{"formula": "In₃Zn₄La₂Mg", "sg": "C222", "case": "Cd on the In site (4-fold site), 1 in 9", "xc": "hybrid DFT (HSE06)", "density of states within about 0.4 eV of the Fermi level [states/eV per atom]": 0.344}
{"formula": "Al₅CuHf", "sg": "P4/mmm", "xc": "hybrid DFT (HSE06)", "density of states within about 0.4 eV of the Fermi level [states/eV per atom]": 0.351}
{"formula": "Ti₂Zr₂Se₅Te₃", "sg": "P1", "xc": "optB88-vdW", "density of states within about 0.4 eV of the Fermi level [states/eV per atom]": 0.395}
{"formula": "AlGa₂Sr", "sg": "Pnma", "xc": "hybrid DFT (HSE06)", "density of states within about 0.4 eV of the Fermi level [states/eV per atom]": 0.222}
{"formula": "Sn₂Zn₂Ba₃", "sg": "C2/m", "case": "Sr on the Ba site (8-fold site), 1 in 12", "xc": "r2SCAN+SOC", "density of states within about 0.4 eV of the Fermi level [states/eV per atom]": 0.558}
{"formula": "germanium diarsenide", "sg": "C2/m", "xc": "DFT (r2SCAN)", "density of states within about 0.4 eV of the Fermi level [states/eV per atom]": 0.406, "energy of mixing from Ge and As in the R-3m structure [meV/atom]": -35.83}
{"formula": "ZrTiSe4", "sg": "P2/m", "case": "Hf substituting for Zr, 1 in 4", "xc": "r2SCAN+D3(BJ)-ATM", "density of states within about 0.4 eV of the Fermi level [states/eV per atom]": 0.177}
{"formula": "Co₃Ru₇", "sg": "P-6m2", "xc": "DFT (r2SCAN)", "density of states within about 0.4 eV of the Fermi level [states/eV per atom]": 0.880, "spin polarisation near the Fermi level [%]": -10.41, "largest spin moment on one atom [μB]": 1.823}
{"formula": "CoRh₂W", "sg": "Amm2", "case": "Al on the Co site, 1 in 8", "xc": "DFT (PBEsol)", "density of states within about 0.4 eV of the Fermi level [states/eV per atom]": 0.729, "spin polarisation near the Fermi level [%]": -1.54, "net spin moment of the cell [μB]": 2.832, "largest spin moment on one atom [μB]": 0.568}
{"formula": "InTi₂N", "sg": "P6₃/mmc", "case": "H on the N site, 1 in 8", "xc": "DFT (PBEsol)", "density of states within about 0.4 eV of the Fermi level [states/eV per atom]": 0.579}
{"formula": "SnY₅S₄", "sg": "I4/m", "case": "Br on the S site, 1 in 12", "xc": "DFT (PBEsol)", "density of states within about 0.4 eV of the Fermi level [states/eV per atom]": 0.400}
{"formula": "Al₉Cu₂Pt₄", "sg": "P-1", "case": "neutral antisite Cu on the Pt sublattice (next to 8 Al, 1 Cu and 2 Pt), 30-atom cell", "xc": "hybrid DFT (HSE06)", "density of states within about 0.4 eV of the Fermi level [states/eV per atom]": 0.183}
{"formula": "Nb₂Ta₄C₅", "sg": "C2/m", "case": "Cl on the C site (site 3 of 3), 20% Cl", "xc": "MS0", "density of states within about 0.4 eV of the Fermi level [states/eV per atom]": 0.412}
{"formula": "GaAu₂MgBa", "sg": "I-4m2", "xc": "hybrid DFT (HSE06)", "density of states within about 0.4 eV of the Fermi level [states/eV per atom]": 0.443}
{"formula": "Ga₄Cu₂Au₃Ag", "sg": "Amm2", "xc": "DFT (r2SCAN)", "density of states within about 0.4 eV of the Fermi level [states/eV per atom]": 0.290, "energy of mixing from Ag2CuGa2 and Au2CuGa2 in the I4mm structure [meV/atom]": -4.526}
{"formula": "Ru₂PuSi₂", "sg": "I4/mmm", "case": "Ge on the Si site, 1 in 10", "xc": "hybrid DFT (HSE06)", "density of states within about 0.4 eV of the Fermi level [states/eV per atom]": 0.384, "spin polarisation near the Fermi level [%]": -1.38, "net spin moment of the cell [μB]": 25.62, "largest spin moment on one atom [μB]": 4.857}